Computed values

At the r2SCAN meta-GGA level, LiAs3O8 (C2/m) (under biaxial strain of -3% in the (001) plane) shows a mean in-plane stress, positive in tension of -8.327 GPa.

At the r²SCAN+D3(BJ) level, InAl3S4 (P63mc) (under biaxial strain of +3% in the (0001) plane) shows a mean in-plane stress, positive in tension of 3.697 GPa.

At the HSE06 hybrid DFT level, Y3Pd2In3 (P-62m) (under biaxial strain of -2.4% in the (0001) plane) shows a mean in-plane stress, positive in tension of -3.527 GPa.

At the DFT (PBEsol) level, NaSbS2 (C2/m) ((001)-plane biaxial strain: +3%, cell clamped out of plane) shows a mean in-plane stress, positive in tension of 2.802 GPa.

According to DFT (PBEsol), Na2CuSbS4 (Amm2) (under biaxial strain of -3% in the (001) plane) has a mean in-plane stress, positive in tension of -1.151 GPa.

At the r2SCAN meta-GGA level, calcium ferrite-type CaAl2O4 (under biaxial strain of -3% in the (001) plane) shows a mean in-plane stress, positive in tension of -14.15 GPa.

At the DFT (PBEsol) level, CoGaGe (P4/nmm) (under biaxial strain of -2.4% in the (001) plane) shows a mean in-plane stress, positive in tension of -6.482 GPa.

According to r2SCAN meta-GGA, BaCu2O2 (I41/amd) ((110)-plane biaxial strain: +3%, cell clamped out of plane) has a mean in-plane stress, positive in tension of 4.731 GPa.

At the r²SCAN+rVV10 level, β-PbO (under biaxial strain of +3.6% in the (100) plane) shows a mean in-plane stress, positive in tension of 3.118 GPa.

At the DFT (PBEsol) level, Ta2Co2Al (P4/mbm) (under biaxial strain of +3% in the (001) plane) shows a mean in-plane stress, positive in tension of 7.280 GPa.

At the DFT (PBEsol) level, RuIn3 (P42/mnm) ((110)-plane biaxial strain: +3%, cell clamped out of plane) shows a mean in-plane stress, positive in tension of 5.662 GPa.

At the DFT (PBEsol) level, In2Ga3Al3As8 (P3m1) (-2.4% biaxial strain in the (10-10) plane, other dimensions held) shows a mean in-plane stress, positive in tension of -4.325 GPa.

According to rMS-RPBEl, Ga2TeSe (Ima2) (-1.5% biaxial strain in the (001) plane) has a mean in-plane stress, positive in tension of -0.810 GPa.

At the DFT (PBEsol) level, Hf5Zn3 (P4/mmm) (under biaxial strain of -3% in the (001) plane) shows a mean in-plane stress, positive in tension of -2.375 GPa.

According to DFT (PBEsol), In8Ge3 (C2/m) ((001)-plane biaxial strain: +3.6%, cell clamped out of plane) has a mean in-plane stress, positive in tension of 3.474 GPa.

According to DFT (PBEsol), UFe4Si4 (I4/m) (+2.4% biaxial strain in the (001) plane) (remark: not the ground state; doubtful) has a mean in-plane stress, positive in tension of 5.091 GPa.

At the DFT (PBEsol) level, Ba2IrCuO6 (I4/m) (under biaxial strain of +3% in the (100) plane) shows a mean in-plane stress, positive in tension of 5.454 GPa.

At the optPBE-vdW level, AgCu4CoSn2 (Pmm2) (+2% biaxial strain in the (010) plane, other dimensions held) shows a mean in-plane stress, positive in tension of 3.971 GPa.

According to r2SCAN meta-GGA, Cr3Ge (Fm-3m) (-0.5% biaxial strain in the (111) plane) has a mean in-plane stress, positive in tension of -1.115 GPa.

According to r2SCAN meta-GGA, PbMgSn3Se2Te3 (Amm2) (under biaxial strain of +0.5% in the (001) plane) has a mean in-plane stress, positive in tension of 0.586 GPa.

At the r²SCAN+D3(BJ)-ATM level, In8As7Sb (P-4m2) (under biaxial strain of +3.6% in the (001) plane) shows a mean in-plane stress, positive in tension of 2.366 GPa.

At the DFT (PBEsol) level, Cu3Ag3In2 (R-3m) (under biaxial strain of +1.5% in the (10-10) plane) shows a mean in-plane stress, positive in tension of 0.833 GPa.

At the CHGNet 0.3.0 (machine-learned potential) level, LaSmRh4Si4 (Cmmm) (under biaxial strain of +0.5% in the (010) plane) shows a mean in-plane stress, positive in tension of 0.597 GPa.

At the DFT (PBEsol) level, TiMo2TaSi4 (Pmm2) ((100)-plane biaxial strain: +2.4%, cell clamped out of plane) shows a mean in-plane stress, positive in tension of 9.612 GPa.